First-principles data

## YNbN2 (space group Pnma), (010) surface, 4.9 Å film
hybrid DFT (HSE06) results
electronic DOS in a window of about ±0.2 eV centered on the Fermi energy: 0.385 states/eV per atom

## ZrTiCoNiGe2 (space group Pm)
HISS results
electronic DOS in a window of about ±0.4 eV centered on the Fermi energy: 0.377 states/eV per atom
Zr2CoNiGe2–Ti2CoNiGe2 mixing energy (Pmc21 endmembers as reference): 19.54 meV per atom

## Sc4RhCo2Zn (space group R-3m)
DFT (PBEsol) results
electronic DOS in a window of about ±0.4 eV centered on the Fermi energy: 0.582 states/eV per atom
maximum site-projected spin moment: 0.000 μB
degree of spin polarisation around EF: 1.93 %

## (010)-oriented NaSO2Br surface (space group P21/m), 5.5 Å thin film
DFT (r2SCAN) results
electron affinity χ: 4.40 eV